DFT results

crystal, symmetry, method, result
TlSnAsSe3, P21/m, r²SCAN+rVV10, Tl 6s orbital occupancy per atom 1.9; occupied Tl 6s band centre relative to the VBM -5.23 eV; Tl 6p orbital occupancy per atom 1.1; Sn 5s orbital occupancy per atom 1.8; occupied Sn 5s band centre relative to the VBM -5.95 eV; Sn 5p orbital occupancy per atom 1.8
LaPd3Al2, P6/mmm, DFT (r2SCAN), density of electronic states at εF 0.50 per eV per atom